First-principles data

At the GGA-PBEsol level, HgAl2Po4 in I-4, No. 82 shows a theoretical widest band gap in the vicinity of the Fermi level of 0.220 eV and a theoretical highest occupied to lowest unoccupied eigenvalue gap of 0.220 eV. At the mBEEF level, the Va_K^{×} defect in CsKNaP in P-3m1, No. 164 (32-atom cell) shows a theoretical widest band gap in the vicinity of the Fermi level of 0.925 eV and a theoretical highest occupied to lowest unoccupied eigenvalue gap of 0.000 eV. According to rev-vdW-DF2, Te substituting for Se in Sc5Se4 in I4/m (1 in 12) (remark: doubtful: it includes the strain energy of another functional's geometry) has a substitution energy E_sub of 0.7 eV. According to r2SCAN+D3(BJ), the P_S defect in YAsS in Pnma, No. 62 (1 in 16) has a theoretical highest occupied to lowest unoccupied eigenvalue gap of 0.000 eV.